DFT results

AlPO4·2H2O (space group P21/c), (1 0 -1) surface plane, terminated by H (out of OH), with O (out of AlPO3H), H, O (out of OH), H (out of OH), O, AlPO2H (out of AlPO3H), OH, O (out of OH) and AlPO3H beneath, from the bulk band edges / r2SCAN meta-GGA / electron affinity χ: 1.15 eV